First-principles data

Calculations on Bi substituting for As (site 1 of 3) in Ca2MnNi3As4 in C222 (1 in 12) with PBEsol yield a D(E) averaged from about 0.4 eV below to about 0.4 eV above EF of 0.518 states/eV per atom, a spin polarisation of the electronic states near the Fermi level of 3.54 %, a total spin magnetic moment of the cell of 10.3 μB and a highest spin moment of any atom of 3.212 μB.

Calculations on the Ag-Ga compound Ag3Ga2 in No. 148 with r2SCAN+SOC (remark: doubtful) yield a D(E) averaged from about 0.4 eV below to about 0.4 eV above EF of 0.244 states/eV per atom.